DFT results

Compound	Symmetry	Case	Method	Average nearest-neighbor distance ⟨dNN⟩ [Å]	z_max − z_min of the slab's atomic positions [Å]	Separation of the closest pair of atoms [Å]
B19 MoRh	Pmma	(100) surface, 6.6 Å film	GGA-PBEsol	2.625	4.292	2.609